Calculated properties

A surface Mo atom (bonded to 10 Mo, and to N of the adsorbate; 0.2 Å above the adsorbate-free surface's top heavy atom; one of 3 alike) beside intact adsorbed Zr(NMe2)4 on clean Mo(110) surface (surface coverage 0.89 nm⁻²) was studied in RPBE ΔSCF on r2SCAN+rVV10 geometries (remark: its lab check passed, but had no case like this), where its E$_{B}$(Mo 3d5/2) (E$_{F}$ = 0, calibrated to one experimental line) equals 227.80 eV and its Mo 3d5/2 chemical shift referenced to the substrate's own Mo 3d5/2 line equals -0.09 eV.